| Formula | Case | Functional | Remark | Result |
|---|---|---|---|---|
| a-TaO (atomic ratio Ta:O = 28.6:71.4) | La_Ta center, mean over sites | HSE06 hybrid DFT | this method failed its lab check; a learned potential made the glass | (0/−) thermodynamic transition level above the valence band edge 2.41 eV; (0/−) thermodynamic transition level below the conduction band edge 2.47 eV; (−/2−) thermodynamic transition level above the valence band edge 1.44 eV; (−/2−) thermodynamic transition level below the conduction band edge 3.44 eV; (0/2−) thermodynamic transition level above the valence band edge 1.93 eV; (0/2−) thermodynamic transition level below the conduction band edge 2.96 eV |
| a-TeO (atomic ratio Te:O = 33.3:66.7) | Oᵢ center, mean over sites | HSE06 hybrid DFT | this method failed its lab check; a learned potential made the glass; the carrier often lies away from the defect | (+/0) thermodynamic transition level above the valence band edge 0.61 eV; (+/0) thermodynamic transition level below the conduction band edge 3.31 eV |